First-principles data

A neutral Cl vacancy in a sheet of CuC4N2H4Cl2 (26-atom cell) was studied in TASK, where its theoretical energy separation between the highest filled and lowest empty states equals 0.199 eV.
The (100) surface of tetragonal barium magnesium silver germanide (BaMgAgGe<sub>2</sub>) in I-4m2, no. 119 (slab thickness = 4.5 Å) was studied in DFT-r2SCAN, where its mean nearest-neighbour distance equals 2.729 Å, its height difference between the highest and lowest nuclei in the film equals 3.286 Å and its minimum nearest-neighbour distance equals 2.457 Å.
Within DFT (LDA), the (100) surface of tetragonal Zr<sub>2</sub>Si (dizirconium silicide) in I4/mmm, no. 139 (slab thickness = 7.7 Å) is found to have a theoretical VBM–CBM gap of 0.0 eV. Experimentally, bulk Zr2Si (tetragonal, I4/mcm) has a band gap of 0 eV (metallic, no gap).
A neutral P vacancy (4-fold site) in tetragonal barium copper phosphide (BaCu<sub>2</sub>P<sub>2</sub>) in P4/nmm, no. 129 (30 atoms per supercell) was studied in optPBE-vdW (remark: doubtful: the average over energy may be far from the value at the Fermi level itself, and can even change the other way), where its DOS near E<sub>F</sub> (about ±0.4 eV) equals 0.366 states/eV per atom.
The (0001) surface of hexagonal manganese germanide (Mn<sub>3</sub>Ge) in P6<sub>3</sub>/mmc, no. 194 (slab thickness = 8.2 Å) was studied in DFT-PBEsol, where its mean nearest-neighbour distance equals 2.462 Å, its height difference between the highest and lowest nuclei in the film equals 6.502 Å and its minimum nearest-neighbour distance equals 2.438 Å.
NbMoSi in P-62m was studied in DFT-r2SCAN, where its DOS near E<sub>F</sub> (about ±0.4 eV) equals 0.395 states/eV per atom.
Pt substituting for Co in orthorhombic Ni<sub>3</sub>CoGe<sub>2</sub>Si<sub>2</sub> in Amm2, no. 38 (1/4 substitution) was studied in DFT (LDA), where its DOS near E<sub>F</sub> (about ±0.4 eV) equals 0.248 states/eV per atom.
Within DFT-r2SCAN, rhombohedral CuCrS<sub>2</sub> (copper chromium disulfide) in R3m, no. 160 (remark: doubtful: it includes the strain energy of another functional's geometry) is found to have a formation energy of -0.8 eV atom⁻¹.
hexagonal intermetallic LaPtPdIn in P6<sub>3</sub>mc, no. 186 was studied in PBEsol+DMFT, where its max. long-lived d moment (PM state) equals 0.006 μB, its largest unscreened (instantaneous) d-shell local moment equals 0.702 μB and its quasiparticle mass enhancement equals 1.004.
Within DFT-HSE06, P substituting for S (next to 3 Mg and 3 Pb) in trigonal magnesium lead sulfide (MgPb<sub>2</sub>S<sub>3</sub>) in P-3m1, no. 164 (1/12 substitution) is found to have a theoretical max. energy gap near E<sub>F</sub> of 0.655 eV and a theoretical energy separation between the highest filled and lowest empty states of 0.000 eV.
Within AM05, monoclinic intermetallic Ru<sub>3</sub>Pt<sub>4</sub>NiAl<sub>4</sub> in Cm, no. 8 is found to have a DOS near E<sub>F</sub> (about ±0.4 eV) of 0.750 states/eV per atom.
The (001) surface of cubic Mo (molybdenum) in Pm-3n, no. 223 (slab thickness = 3.1 Å) was studied in r²SCAN+SOC, where its DOS near E<sub>F</sub> (about ±0.2 eV) equals 0.915 states/eV per atom.
Within vdW-DF3-opt1, the (11-20) surface of Hf2GaN in R3m (9.5 Å film) is found to have a DOS near E<sub>F</sub> (about ±0.2 eV) of 0.552 states/eV per atom.
Within MS-PBEl, Zr substituting for La in K2AcLaS4 in P2/m (1 in 4) is found to have a theoretical max. energy gap near E<sub>F</sub> of 2.523 eV and a theoretical energy separation between the highest filled and lowest empty states of 0.310 eV.
The (100) surface of tetragonal intermetallic Zr<sub>2</sub>ZnAl in I4/mmm, no. 139 (slab thickness = 4.3 Å) was studied in r²SCAN+SOC, where its DOS near E<sub>F</sub> (about ±0.2 eV) equals 1.647 states/eV per atom.
Ga substituting for Sn (site 4 of 6) in Pd6NiAu2Sn6 in P3m1 (1 in 18) was studied in DFT-PBEsol (remark: doubtful), where its substitution energy E<sub>sub</sub> equals -0.3 eV.
The (110) surface of Ti4VPd3 in P4/mmm (6.1 Å film) was studied in DFT-r2SCAN (remark: doubtful: the average over energy may be far from the value at the Fermi level itself, and can even change the other way), where its DOS near E<sub>F</sub> (about ±0.2 eV) equals 1.158 states/eV per atom.
Within r²SCAN+rVV10, a neutral Zr vacancy in cubic intermetallic ZrNi<sub>4</sub>Ag in F-43m, no. 216 (24-atom host supercell, chemical potentials taken from the elemental phases) is found to have an E<sub>f</sub> of 5.3 eV.
SrY2S3 in P-3m1 was studied in DFT-PBEsol, where its elastic tensor component C<sub>33</sub> equals 130.9 GPa, its elastic tensor component C<sub>44</sub> equals 69.97 GPa, its polycrystalline Poisson's ratio ν (Hill average) equals 0.267, its speed of sound (longitudinal, polycrystalline) equals 5.633 km s⁻¹, its S-wave velocity of the polycrystalline material equals 3.176 km s⁻¹ and its θ<sub>D</sub>^el equals 375.1 K.
Within HISS, Nb substituting for Al (site 3 of 3) in orthorhombic Al<sub>4</sub>CO<sub>4</sub> (aluminium tetraoxycarbide) in Cmc2<sub>1</sub>, no. 36 (6.25% Nb substitution) is found to have a theoretical energy separation between the highest filled and lowest empty states of 2.463 eV and a net spin magnetisation per cell of 2 μB.
Within DFT-r2SCAN, Zn substituting for Al (site 1 of 2) in tetragonal intermetallic MnAl<sub>3</sub> in I4/mmm, no. 139 (1/27 substitution) is found to have a net spin magnetisation per cell of 16.61 μB and a maximum spin magnetic moment on a single atom of 2.282 μB.
Within DFT-PBEsol, Co5IrPtRhRu2 in Cm is found to have a mean Ir–neighbor distance (12 nearest neighbors) of 2.593 Å and a mean Rh–neighbor distance (12 nearest neighbors) of 2.590 Å.
monoclinic zinc tungsten oxide was studied in MS0, where its theoretical max. energy gap near E<sub>F</sub> equals 3.213 eV and its theoretical energy separation between the highest filled and lowest empty states equals 3.213 eV.
A neutral Ni vacancy in gamma′-trinickel aluminide (32-atom cell, Ni-rich growth conditions) was studied in DFT-PBEsol, where its E<sub>f</sub> equals 1.8 eV.